Simulation summary

With PBE, we obtain for Na4PNBr2 (P3m1) an E_f of -0.8 eV per atom.
With HSE06@PBE, we obtain for AlBN2 (Pmma) a calculated E_g (direct) of 4.021 eV.
With GFN1-xTB (tight binding), we obtain for Al6PAs5 (P3m1) a V/N of 22 Å³/atom.
Calculations on WMo3N4 (P-3m1) (-1.5% uniaxial strain along [0001]) with r2SCAN yield an a-axis lattice constant of 2.857 Å, a unit-cell parameter c of 11.30 Å, a density of 10.97 g/cc, an avg. NN distance r_NN of 2.155 Å, a minimum distance from N to its nearest neighbors of 2.133 Å and a first-shell N bond distance (max.) of 2.202 Å.
With r2SCAN, we obtain for Pb2Si4C3Ge3 (P3m1) (remark: doubtful: it includes the strain energy of another functional's geometry) an E_f of 0.2 eV per atom.
Calculations on aluminum vanadium carbide (AlVC2) (P3m1) with PBEsol (remark: doubtful) yield an E_f of 0.2 eV per atom.
With r2SCAN+rVV10, we obtain for MoW3S4Te4 (Pm) (+1% uniaxial strain along [010]) a near-Fermi-level density of states (DOS, window half-width ≈ 0.4 eV) of 0.275 states/eV per atom.
Calculations on gallium phosphide (R-3m) with GFN1-xTB (tight binding) yield an E − E_ZB of 151.1 meV atom⁻¹.